Computed values

Q: What does DFT-r2SCAN give for V_O near the SiO2/Si0.75Ge0.25(001) interface, Si0.75Ge0.25 strained to Si (2.0 Å into the amorphous SiO2 from interface 1, total charge 0, reaction: Si-Si + NH3 → Si-NH2 + H-Si) (remark: one path at one site in one model; an end point may not be fully relaxed; may include a change elsewhere in the stack; the path dips below its end; not checked against measurements)?
A: The reaction energy is -0.15 eV.

Q: What does r²SCAN+rVV10 give for a Si dangling bond back-bonded to three C atoms near the Al2O3/4H-SiC(0001) interface (0.8 Å into the 4H-SiC from interface 1, the Si face, (0001), of 4H-SiC against Al2O3, total charge 0, reaction: Si• + HCl → Si-Cl + H) (remark: one path at one site in one model; the start was held apart, and is no minimum; the path dips below its end; not checked against measurements)?
A: The reaction energy is -0.78 eV.

Q: What does HISS give for a regular Hf-O bond near the interface of HfO2/nitrided SiO2 on Si(001) (1.1 Å into the amorphous SiO2 from interface 2, the first interface of SiO2 with HfO2, total charge 0, reaction: Hf-O + HF → Hf-F + H-O) (remark: one path at one site in one model; may include a change elsewhere in the stack; not checked against measurements)?
A: The reaction energy is 1.74 eV.

Task: estimate the r²SCAN+rVV10 result for an O vacancy near the o-HfO2(100)/a-SiO2 interface (5.8 Å into the orthorhombic HfO2 from interface 1, total charge 0, reaction: among the atoms of the O vacancy + H2, a step that breaks Hf-H and forms Hf-H and Hf-H) (remark: one path at one site in one model; the start was held apart, and is no minimum; not checked against measurements).
Answer: reaction energy -0.88 eV

Q: What does RPBE give for an O vacancy near the interface of SiO2 on polar Al0.25Ga0.75N surfaces (1.1 Å into the amorphous SiO2 from interface 2, the N face, (000-1), of Al0.25Ga0.75N against SiO2, total charge 0, reaction: Si-Si + H2O → Si-OH + H-Si) (remark: one path at one site in one model; the bonds that change differ from those named; an end point may not be fully relaxed; the path dips below its end; the reactants have a lower arrangement; not checked against measurements)?
A: The reaction energy is 0.33 eV.

Task: estimate the r²SCAN+rVV10 result for a hollow-adsorbed C adatom with one dangling bond and three Si back-bonds near the 4H-SiC/SiO2 interface on polar faces (model 3) (0.5 Å into the amorphous SiO2 from interface 1, the Si face, (0001), of 4H-SiC against SiO2, total charge 0, reaction: C• + H2 → C-H + H) (remark: one path at one site in one model; the reactants have a lower arrangement; the products have a lower arrangement; the same calculation in HSE06 missed its lab check).
Answer: reaction energy -0.31 eV

Task: estimate the DFT-r2SCAN result for an ordinary Ga–O bond near the interface between the SiO2 film and the polar surfaces of GaN (0.0 Å into the GaN from interface 1, the Ga face, (0001), of GaN against SiO2, total charge 0, reaction: among the atoms of Ga-O + HF, a step that breaks Ga-O, Ga-F and O-H and forms Ga-F, Ga-O and O-H) (remark: one path at one site in one model; may include a change elsewhere in the stack; not checked against measurements).
Answer: reaction energy -0.66 eV

Q: What does RPBE give for vacant O site near the boundary between non-crystalline La2O3 and non-crystalline SiO2 (1.2 Å into the amorphous SiO2 from interface 1, total charge 0, reaction: Si-Si + H2O → Si-OH + H-Si) (remark: one path at one site in one model; the reactants have a lower arrangement; not checked against measurements)?
A: The reaction energy is -0.97 eV.